crystal, space group, method, calculated band gap [eV]
BaPH, R3m, HSE06, 1.50
Li2HPO4, P21, r²SCAN, 6.12
Ba2AsCl, P63/mmc, DD-RSH-CAM with spin-orbit coupling, 2.30
NiAs-type CoSb, P63/mmc, r2SCAN+rVV10, 0.00